RbPS$_3$ (space group No. 71), As at the P position, sublattice concentration 1/8
functional: PBEsol
substitution energy: 1.2 eV

lacunar spinel V$_4$GeSe$_8$
functional: BLYP
net magnetic moment μ: 0.3 μB per atom

ZrNi$_3$Zn$_2$ intermetallic (space group No. 164)
functional: r2SCAN+rVV10
formation energy per atom: -0.3 eV atom⁻¹

Cd$_7$MgSe$_6$Te$_2$ (space group No. 5), neutral Cd antisite on the Te site, supercell size: 32 atoms
functional: evGW0@r2SCAN
theoretical maximum gap around the Fermi energy: 1.421 eV
theoretical HOMO-LUMO gap: 1.421 eV

Ti$_2$Mo$_3$ intermetallic (space group No. 166), (11-20) slab, 6.6 Å slab
functional: LDA
N(E) within ~0.2 eV of E$_F$: 1.179 states/eV per atom

Sr2MgRh4Ge3 (space group P-4m2), neutral Ge vacancy (5-fold site), 30-atom cell
functional: HSE06
N(E) within ~0.4 eV of E$_F$: 0.318 states/eV per atom

MgAu$_5$As (magnesium gold arsenide) (space group No. 123), Ni at the Au position (10-fold site), sublattice concentration 1/20
functional: r2SCAN+rVV10
remark: doubtful: it includes the strain energy of another functional's geometry
substitution energy: 0.1 eV

Pb$_5$Se$_2$Te$_3$ (space group No. 12), Na at the Pb position (next to 6 Se), sublattice concentration 1/15
functional: BEEF-vdW
remark: doubtful: it includes the strain energy of another functional's geometry
substitution energy: -0.4 eV

Mg4Ag3Ge (space group R-3m)
functional: OFR2
N(E) within ~0.4 eV of E$_F$: 0.281 states/eV per atom

La6AlSb2 (space group P-62m), (10-10) surface, 22.0 Å film
functional: PBEsol
specific surface energy: 0.9 J m⁻²

CsKPdH$_2$ (cesium potassium palladium hydride) (space group No. 107), (110) slab, 12.0 Å slab
functional: TPSS
remark: doubtful: it includes the strain energy of another functional's geometry
specific surface energy: 0.1 J m⁻²

PbZrCu$_2$Au$_4$Te$_8$ (space group No. 38)
functional: GAM
remark: doubtful: it includes the strain energy of another functional's geometry
ΔH$_{mix}$ relative to Au$_2$CuPbTe$_4$ (I-42m) and Au$_2$CuZrTe$_4$ (I-42m): 2.677 meV/atom